Crystal	System	Theory	Remark	Result
aqueous-phase attack of the HF2⁻ ion that cleaves the Si–N bond of Si(OH)3-NHSiH3 (a cluster representing silicon nitride)	no further explicit waters, etchant at 1 mol/L, associative path	DLPNO-CCSD(T)/CBS//B3LYP-D4 plus ωB97M-V/SMD solvation	this method missed its lab check; with so few waters the separated reactants lie too high, so the etchant seems too reactive	Gibbs energy of the reactant complex relative to the separated reactants (25 °C) -4.3 kJ/mol; Gibbs energy of the first transition state relative to the separated reactants (Si-F forms, 25 °C) 23.7 kJ/mol; Gibbs energy of the first intermediate relative to the separated reactants (adduct, 25 °C) 7.3 kJ/mol; Gibbs energy of the second transition state relative to the separated reactants (H transfer, 25 °C) 37.9 kJ/mol; Gibbs energy of the second intermediate relative to the separated reactants (adduct, 25 °C) 4.2 kJ/mol; Gibbs energy of the third transition state relative to the separated reactants (Si-N breaks, 25 °C) 8.1 kJ/mol
aqueous cleavage of the Si-O bond of SiF-O at a corner of the cube Si8O12, whose other corners bear H (a cluster model of SiO2) by acid hydrolysis with H3O⁺	3 further explicit waters, etchant at 1 mol/L, associative path	ωB97M-V/SMD//B3LYP-D4	this method missed its lab check; probably too high, as the hydronium must stay beside the bond	Gibbs energy of the reactant complex relative to the separated reactants (25 °C) 42.5 kJ/mol; Gibbs energy of the first transition state relative to the separated reactants (Si-O forms, 25 °C) 102.8 kJ/mol; Gibbs energy of the intermediate relative to the separated reactants (adduct, 25 °C) 99.5 kJ/mol; Gibbs energy of the second transition state relative to the separated reactants (Si-O breaks and 2 H transfers, 25 °C) 107.1 kJ/mol; Gibbs energy of the product complex relative to the separated reactants (25 °C) 48.4 kJ/mol
OH⁻-induced splitting of MoO2(OH)-OMoO2OH (MoO3 model cluster) at its Mo–O bond under aqueous conditions	3 further explicit waters, etchant at 1 mol/L, hydrolysis	ωB97M-V/C-PCM//B3LYP-D4	this method missed its lab check; includes the metal's uptake of water; the metal may hold too few waters; forms with a further bridge, which can be much lower, were left out	Gibbs energy of the reactant complex relative to the separated reactants (25 °C) -130.9 kJ/mol
aqueous etching of the Si-Si bond of an edge SiH(OH)-Si on a ten-atom silicon cage capped with H (a cluster model of a (100) silicon face) by neutral HF with H3O⁺	3 further explicit waters, etchant at 1 mol/L, its parts already together, associative path	ωB97M-V/SMD//B3LYP-D4	this method missed its lab check	Gibbs energy of the reactant complex relative to the separated reactants (25 °C) 19.2 kJ/mol; Gibbs energy of the first transition state relative to the separated reactants (Si-F forms and H transfer, 25 °C) 71.3 kJ/mol; Gibbs energy of the intermediate relative to the separated reactants (adduct, 25 °C) 66.2 kJ/mol; Gibbs energy of the second transition state relative to the separated reactants (Si-Si breaks and 2 H transfers, 25 °C) 94.4 kJ/mol; Gibbs energy of the product complex relative to the separated reactants (25 °C) -76.1 kJ/mol
HF2⁻-mediated Si-Si bond rupture of SiF3-SiH2BH3⁻ in aqueous solution, a cluster model of p-type (B-doped) Si	3 further explicit waters, etchant at 1 mol/L	r2SCAN-D4/SMD//B3LYP-D4	this method missed its lab check; continuum solvation is poor at so high a charge	Gibbs energy of the reactant complex relative to the separated reactants (25 °C) 30.0 kJ/mol; Gibbs energy of the product complex relative to the separated reactants (25 °C) -131.7 kJ/mol
the aqueous cleavage of the Ge-Ge bond of Ge(OH)2F-GeH3 (a cluster model of germanium) by HF	3 further explicit waters, etchant at 1 mol/L, associative path	ωB97M-V/C-PCM//B3LYP-D4	this method missed its lab check	Gibbs energy of the reactant complex relative to the separated reactants (25 °C) 20.4 kJ/mol; Gibbs energy of the first transition state relative to the separated reactants (Ge-F forms and 2 H transfers, 25 °C) 48.0 kJ/mol; Gibbs energy of the first intermediate relative to the separated reactants (adduct, 25 °C) 8.3 kJ/mol; Gibbs energy of the second transition state relative to the separated reactants (Ge-Ge breaks and H transfer, 25 °C) 177.2 kJ/mol; Gibbs energy of the second intermediate relative to the separated reactants (with the bond broken and a new group on the center, 25 °C) 172.7 kJ/mol; Gibbs energy of the product complex relative to the separated reactants (25 °C) 29.8 kJ/mol
aqueous cleavage of the Si-C bond of Si(OH)F2-CH2SiH3 (a cluster model of SiC or SiCO) by water (helped by NH3)	3 further explicit waters, etchant at 1 mol/L, associative path	ωB97M-V/C-PCM//B3LYP-D4	this method missed its lab check	Gibbs energy of the reactant complex relative to the separated reactants (25 °C) 2.0 kJ/mol; Gibbs energy of the first transition state relative to the separated reactants (Si-O forms and H transfer, 25 °C) 44.6 kJ/mol; Gibbs energy of the intermediate relative to the separated reactants (adduct, 25 °C) -2.5 kJ/mol; Gibbs energy of the second transition state relative to the separated reactants (Si-C breaks and H transfer, 25 °C) 133.0 kJ/mol; Gibbs energy of the product complex relative to the separated reactants (25 °C) -90.3 kJ/mol
reaction of HBr with Cd(OH)(H2O)2–SH (model compound for CdS) that cleaves the Cd–S linkage in aqueous solution	3 further explicit waters, etchant at 1 mol/L, its parts already together, a path on which the metal first binds the new group	ωB97M-V/SMD//B3LYP-D4	this method missed its lab check; includes the metal's uptake of water; the metal may hold too few waters	Gibbs energy of the reactant complex relative to the separated reactants (25 °C) -72.6 kJ/mol; Gibbs energy of the first transition state relative to the separated reactants (Cd-Br forms, 25 °C) -67.2 kJ/mol; Gibbs energy of the intermediate relative to the separated reactants (with the bond whole and a new group other than water on the metal, 25 °C) -91.5 kJ/mol; Gibbs energy of the second transition state relative to the separated reactants (Cd-S breaks, 25 °C) -37.2 kJ/mol; Gibbs energy of the product complex relative to the separated reactants (25 °C) -50.3 kJ/mol
reaction SiH3-H + HF2⁻ in water with NH4⁺, breaking the Si-H bond	3 further explicit waters, etchant at 1 mol/L, its parts already together, associative path	ωB97M-V/SMD//B3LYP-D4	this method missed its lab check	Gibbs energy of the reactant complex relative to the separated reactants (25 °C) 24.0 kJ/mol; Gibbs energy of the first transition state relative to the separated reactants (Si-F forms and 2 H transfers, 25 °C) 71.2 kJ/mol; Gibbs energy of the intermediate relative to the separated reactants (adduct, 25 °C) 63.6 kJ/mol; Gibbs energy of the second transition state relative to the separated reactants (Si-H breaks and H transfer, 25 °C) 71.8 kJ/mol; Gibbs energy of the product complex relative to the separated reactants (25 °C) -59.2 kJ/mol
OH⁻-induced splitting of Si(OSiH3)(OH)2-OSiH3 (SiO2 model cluster) at its Si–O bond under aqueous conditions	4 further explicit waters, etchant at 1 mol/L, associative path	ωB97M-V/SMD//B3LYP-D4	this method missed its lab check	Gibbs energy of the reactant complex relative to the separated reactants (25 °C) -22.6 kJ/mol; Gibbs energy of the first transition state relative to the separated reactants (Si-O forms and H transfer, 25 °C) 41.0 kJ/mol; Gibbs energy of the intermediate relative to the separated reactants (adduct, 25 °C) -2.3 kJ/mol; Gibbs energy of the second transition state relative to the separated reactants (Si-O breaks, 25 °C) 21.9 kJ/mol; Gibbs energy of the product complex relative to the separated reactants (25 °C) -15.3 kJ/mol
the aqueous cleavage of the Mo-N bond of MoO2(OH)-NHMoO2OH (a cluster model of the oxidised surface of a nitride of Mo) by HCl	3 further explicit waters, etchant at 1 mol/L, its parts already together, a path on which the metal first binds the new group	r2SCAN-D4/SMD//B3LYP-D4	this method missed its lab check; includes the metal's uptake of water; the metal may hold too few waters; forms with a further bridge, which can be much lower, were left out	Gibbs energy of the reactant complex relative to the separated reactants (25 °C) -23.6 kJ/mol; Gibbs energy of the first transition state relative to the separated reactants (Mo-Cl forms, 25 °C) -2.0 kJ/mol; Gibbs energy of the intermediate relative to the separated reactants (with the bond whole and a new group other than water on the metal, 25 °C) -20.1 kJ/mol; Gibbs energy of the second transition state relative to the separated reactants (Mo-N breaks and H transfer, 25 °C) -16.2 kJ/mol; Gibbs energy of the product complex relative to the separated reactants (25 °C) -94.2 kJ/mol
hydrolytic cleavage of the gallium–nitrogen bond of the GaN model compound GaCl2(H2O)-NHGa(OH)2(H2O) by H2O in an aqueous medium	3 further explicit waters, in pure water, hydrolysis	ωB97M-V/SMD//B3LYP-D4	this method missed its lab check; includes the metal's uptake of water; the metal may hold too few waters; forms with a further bridge, which can be much lower, were left out	Gibbs energy of the reactant complex relative to the separated reactants (25 °C) 4.2 kJ/mol; Gibbs energy of the transition state relative to the separated reactants (Ga-N breaks, 25 °C) 51.8 kJ/mol; Gibbs energy of the product complex relative to the separated reactants (25 °C) -20.9 kJ/mol
H2F3⁻-induced splitting of Si(OSiH3)(OH)F-OSiH3 (SiO2 model cluster) at its Si–O bond under aqueous conditions	3 further explicit waters, etchant at 1 mol/L, associative path	ωB97M-V/C-PCM//B3LYP-D4	this method missed its lab check	Gibbs energy of the reactant complex relative to the separated reactants (25 °C) 21.8 kJ/mol; Gibbs energy of the first transition state relative to the separated reactants (Si-F forms, 25 °C) 39.5 kJ/mol; Gibbs energy of the first intermediate relative to the separated reactants (adduct, 25 °C) 25.5 kJ/mol; Gibbs energy of the second intermediate relative to the separated reactants (adduct, 25 °C) 38.9 kJ/mol; Gibbs energy of the third transition state relative to the separated reactants (Si-O breaks, 25 °C) 40.1 kJ/mol; Gibbs energy of the product complex relative to the separated reactants (25 °C) 6.2 kJ/mol
Si–N bond hydrolysis of the Si₃N₄ cluster model Si(NHSiH3)2F–NHSiH3 in water, assisted by CH₃COOH	3 further explicit waters, etchant at 1 mol/L, associative path	LC-ωPBE-D3(BJ)/SMD//B3LYP-D4	this method missed its lab check	Gibbs energy of the reactant complex relative to the separated reactants (25 °C) 21.6 kJ/mol; Gibbs energy of the first transition state relative to the separated reactants (Si-O forms, 25 °C) 44.7 kJ/mol; Gibbs energy of the first intermediate relative to the separated reactants (adduct, 25 °C) 34.7 kJ/mol; Gibbs energy of the second transition state relative to the separated reactants (H transfer, 25 °C) 38.9 kJ/mol; Gibbs energy of the second intermediate relative to the separated reactants (adduct, 25 °C) 27.4 kJ/mol; Gibbs energy of the third intermediate relative to the separated reactants (adduct, 25 °C) 11.6 kJ/mol
Si–O scission by 2 HF(aq) in the Si(OSiH3)(OH)2-OH cluster representing SiO2	3 further explicit waters, etchant at 1 mol/L, its parts already together, associative path	DLPNO-CCSD(T)/CBS//B3LYP-D4 plus ωB97M-V/SMD solvation	this method missed its lab check	Gibbs energy of the reactant complex relative to the separated reactants (25 °C) 31.4 kJ/mol; Gibbs energy of the first transition state relative to the separated reactants (Si-F forms and H transfer, 25 °C) 66.7 kJ/mol; Gibbs energy of the first intermediate relative to the separated reactants (adduct, 25 °C) 47.1 kJ/mol; Gibbs energy of the second transition state relative to the separated reactants (3 H transfers, 25 °C) 52.6 kJ/mol; Gibbs energy of the second intermediate relative to the separated reactants (adduct, 25 °C) 21.0 kJ/mol; Gibbs energy of the third intermediate relative to the separated reactants (adduct, 25 °C) 24.5 kJ/mol
the aqueous cleavage of the Ge-O bond of Ge(OH)3-OSiH3 (a cluster model of SiGe's oxide) by water	1 further explicit water, in pure water, associative path	PBE0-D3(BJ)/SMD//B3LYP-D4	this method missed its lab check	Gibbs energy of the reactant complex relative to the separated reactants (25 °C) 12.3 kJ/mol; Gibbs energy of the intermediate relative to the separated reactants (adduct, 25 °C) 33.6 kJ/mol; Gibbs energy of the second transition state relative to the separated reactants (Ge-O breaks and 2 H transfers, 25 °C) 76.6 kJ/mol; Gibbs energy of the product complex relative to the separated reactants (25 °C) 21.8 kJ/mol
reaction of HF with Sn(OH)–OSnOH (model compound for SnO) that cleaves the Sn–O linkage in aqueous solution	3 further explicit waters, etchant at 1 mol/L, a path on which the metal first binds the new group	ωB97M-V/SMD//B3LYP-D4	this method missed its lab check; includes the metal's uptake of water; the metal may hold too few waters; forms with a further bridge, which can be much lower, were left out	Gibbs energy of the reactant complex relative to the separated reactants (25 °C) -86.6 kJ/mol; Gibbs energy of the first transition state relative to the separated reactants (Sn-F forms, 25 °C) -75.8 kJ/mol; Gibbs energy of the intermediate relative to the separated reactants (with the bond whole and a new group other than water on the metal, 25 °C) -114.1 kJ/mol; Gibbs energy of the product complex relative to the separated reactants (25 °C) -86.1 kJ/mol
the aqueous cleavage of the Al-O bond of Al(OH)2(H2O)-OSi(OH)3 (a cluster model of a silicate of Al) by acid hydrolysis with H3O⁺	3 further explicit waters, etchant at 1 mol/L, hydrolysis	DLPNO-CCSD(T)/CBS//B3LYP-D4 plus ωB97M-V/SMD solvation	this method missed its lab check; includes the metal's uptake of water; the metal may hold too few waters; forms with a further bridge, which can be much lower, were left out	Gibbs energy of the reactant complex relative to the separated reactants (25 °C) -21.7 kJ/mol; Gibbs energy of the product complex relative to the separated reactants (25 °C) 4.9 kJ/mol
aqueous cleavage of the Si-O bond of Si(OH)3-OGe(OH)3 (a cluster model of SiGe's oxide) by HF2⁻ with NH4⁺	3 further explicit waters, etchant at 1 mol/L, its parts already together, associative path	PBE0-D3(BJ)/SMD//B3LYP-D4	this method missed its lab check	Gibbs energy of the reactant complex relative to the separated reactants (25 °C) -5.6 kJ/mol; Gibbs energy of the first transition state relative to the separated reactants (Si-F forms, 25 °C) 42.6 kJ/mol; Gibbs energy of the first intermediate relative to the separated reactants (adduct, 25 °C) 24.1 kJ/mol; Gibbs energy of the second intermediate relative to the separated reactants (adduct, 25 °C) 30.5 kJ/mol; Gibbs energy of the product complex relative to the separated reactants (25 °C) -5.7 kJ/mol
aqueous cleavage of the Si-O bond of SiH(SiH3)2-OH (a cluster model of silicon) by acid hydrolysis with H3O⁺	3 further explicit waters, etchant at 1 mol/L, associative path	PBE0-D3(BJ)/SMD//B3LYP-D4	this method missed its lab check; probably too high, as the hydronium must stay beside the bond	Gibbs energy of the reactant complex relative to the separated reactants (25 °C) 22.8 kJ/mol; Gibbs energy of the first transition state relative to the separated reactants (Si-O forms and H transfer, 25 °C) 56.0 kJ/mol; Gibbs energy of the intermediate relative to the separated reactants (adduct, 25 °C) 47.9 kJ/mol; Gibbs energy of the second transition state relative to the separated reactants (Si-O breaks and H transfer, 25 °C) 55.5 kJ/mol; Gibbs energy of the product complex relative to the separated reactants (25 °C) 24.4 kJ/mol
Si–C cleavage reaction of SiF3-C(SiH3)3 (a cluster modeling SiC or SiCO) with HF in water	3 further explicit waters, etchant at 1 mol/L, associative path	LC-ωPBE-D3(BJ)/SMD//B3LYP-D4	this method missed its lab check	Gibbs energy of the reactant complex relative to the separated reactants (25 °C) 28.6 kJ/mol; Gibbs energy of the first transition state relative to the separated reactants (Si-F forms and H transfer, 25 °C) 37.5 kJ/mol; Gibbs energy of the intermediate relative to the separated reactants (adduct, 25 °C) 10.9 kJ/mol; Gibbs energy of the second transition state relative to the separated reactants (Si-C breaks and H transfer, 25 °C) 142.9 kJ/mol; Gibbs energy of the product complex relative to the separated reactants (25 °C) -57.7 kJ/mol
aqueous-phase attack of the OH⁻ ion that cleaves the Si–N bond of SiF3-NHSiH3 (a cluster representing silicon nitride)	1 further explicit water, etchant at 1 mol/L, associative path	ωB97M-V/C-PCM//B3LYP-D4	this method missed its lab check; with so few waters the separated reactants lie too high, so the etchant seems too reactive	Gibbs energy of the reactant complex relative to the separated reactants (25 °C) -39.9 kJ/mol; Gibbs energy of the first transition state relative to the separated reactants (Si-O forms and 2 H transfers, 25 °C) 5.0 kJ/mol; Gibbs energy of the intermediate relative to the separated reactants (adduct, 25 °C) -125.2 kJ/mol; Gibbs energy of the second transition state relative to the separated reactants (Si-N breaks and 2 H transfers, 25 °C) -45.7 kJ/mol; Gibbs energy of the product complex relative to the separated reactants (25 °C) -138.5 kJ/mol
cleavage of the Si-O bond in Si(CH2NH2)(OH)2-OSiH3 by aqueous OH⁻, a cluster model for low-k dielectrics and silane monolayers	3 further explicit waters, etchant at 1 mol/L, associative path	r2SCAN-D4/SMD//B3LYP-D4	this method missed its lab check	Gibbs energy of the reactant complex relative to the separated reactants (25 °C) -25.5 kJ/mol; Gibbs energy of the first transition state relative to the separated reactants (Si-O forms and H transfer, 25 °C) 35.5 kJ/mol; Gibbs energy of the intermediate relative to the separated reactants (adduct, 25 °C) 5.3 kJ/mol; Gibbs energy of the second transition state relative to the separated reactants (Si-O breaks, 25 °C) 22.0 kJ/mol; Gibbs energy of the product complex relative to the separated reactants (25 °C) -25.2 kJ/mol